DFT results

Task: estimate the PBEsol ΔSCF on r2SCAN+rVV10 geometries result for a C atom (bonded to H, O and 2 C) of intact adsorbed AlMe2(OiPr) on HfO2(-111) (monoclinic, fluorinated, F coverage 18.3 nm⁻²) (at a coverage of 0.76/nm²) (remark: not checked against measurements; the surface is metastable, as it has a lower form; a bond of the surface opens).
Answer: core-level C 1s binding-energy shift (relative to C bonded to H, O and 2 C in gaseous AlMe2(OiPr)) 1.80 eV

Q: What does HSE06 ΔSCF on r2SCAN+rVV10 geometries give for a C atom (bonded to 2 H and 2 C; one of 2 alike) of intact adsorbed butanal on dried non-crystalline SiO2 with strained, surface-exposed Si and free OH at an areal density of 1.4 nm⁻² (at a coverage of 0.69/nm²) (remark: not checked against measurements; one small patch, and a learned potential made the glass; the surface is metastable, as it has a lower form; at best metastable, as a reacted form is lower)?
A: The core-level C 1s binding-energy shift (relative to C bonded to 2 H and 2 C in gaseous butanal, a mean over 2 such atoms) is 0.96 eV.